{"compound": "bare Mo(110) substrate", "system": "ordered monolayer of the phosphonic acid C6H6F9O3P (R-PO(OH)2 → RPO3H* + ½ H2, R = 1H,1H,2H,2H-perfluorohexyl), 2.86 molecules per nm², 1 per cell", "method": "rev-vdW-DF2", "number of tail bonds in the gauche conformation [per cell]": 0, "avg. no. of bonds to substrate [per molecule]": 4, "average distance from the adsorbate's O to the surface Mo atoms it is bonded to [angstrom]": 2.30}
{"compound": "bare (110) face of NiAl", "system": "surface Al atom (bonded to 6 Ni and 4 Al, and to Cl of the adsorbate; 0.1 Å above the adsorbate-free surface's top heavy atom; one of 2 alike) beside intact adsorbed BCl3, coverage 1.08 per nm²", "method": "RPBE ΔSCF on r2SCAN+rVV10 geometries", "remark": "its lab check passed, but had no case like this; its calibration, in a metal, may not carry over", "Al 2p3/2 core-level binding energy relative to EF (calibrated against one experimental peak) [eV]": 72.93}
{"compound": "elementary step cyclo[C(CHCH3)CHCHCHCH]* + O* -> cyclo[C(CHCH2)CHCHCHCH]* + OH* on the Rh(111) surface", "method": "optB88-vdW//rev-vdW-DF2", "remark": "not checked against measurements", "reaction energy at infinite separation of the adsorbed species [eV]": 0.21}
{"compound": "oxygen interstitial near the heterointerface of an amorphous Al2O3 film on amorphous InGaZnO4", "system": "2.3 Å into the amorphous Al2O3 from interface 1, bonded to 1 Al + 1 In + 1 O at charge +1, bonded to 2 Al + 1 In at charge -2, Fermi level at the VBM of amorphous InGaZnO4, against O2 molecules", "method": "DFT-HSE06", "remark": "one site in one model; includes a wider rearrangement of the stack; the defect moves or rebonds away from this site; not converged with the cell's size; not checked against measurements", "formation energy of the defect with charge q = -1 [eV]": 2.79}
{"compound": "the product complex of the gas-phase ligand exchange HfCl4 + Al(C2H5)3 → Hf(C2H5)Cl3 + Al(C2H5)2Cl", "system": "singlet", "method": "PBE0-D3(BJ)//ωB97X-D3(BJ)", "remark": "not checked against measurements", "enthalpy change from the free reactants at 298 K [kJ mol⁻¹]": -89.2}
{"compound": "otherwise H-covered Si(001) with a (2×1) reconstruction", "system": "reaction SiCl4(g) → SiCl3* + Cl* (dissociative adsorption) at neighbouring atoms of two dimers in one row (bare Ge and bare Ge), 2.36 nm² cell", "method": "transition-state theory on HSE06-D3(BJ)//r2SCAN+rVV10", "remark": "r2SCAN+rVV10 missed its lab check on barriers; a barrierless path may exist", "log10 of the rate coefficient in s⁻¹ for crossing the barrier out of the adsorbed state at 800 °C": 10.5, "log10 of the rate coefficient in s⁻¹ for crossing the barrier out of the adsorbed state at 1000 °C": 10.7}
{"compound": "SiCl3CH3 adsorbed on Ni/Si-terminated NiSi(111)", "method": "detailed balance with unit sticking on optB88-vdW//rev-vdW-DF2", "remark": "the same calculation in rev-vdW-DF2 missed its lab check on binding energies", "common logarithm of the desorption rate coefficient k_des in s⁻¹ at 200 °C": 10.8, "common logarithm of the desorption rate coefficient k_des in s⁻¹ at 300 °C": 11.6, "common logarithm of the desorption rate coefficient k_des in s⁻¹ at 400 °C": 12.2}
{"compound": "gas-phase reaction Hf(SH)4 → Hf(SH)3 + SH", "method": "a collision-limit estimate on ωB97M(2)//PBE0-D3(BJ)", "remark": "not checked against measurements", "maximum possible log10 k∞ at 200 °C, k∞ in s⁻¹": -25.6, "maximum possible log10 k∞ at 300 °C, k∞ in s⁻¹": -17.9, "maximum possible log10 k∞ at 400 °C, k∞ in s⁻¹": -12.5}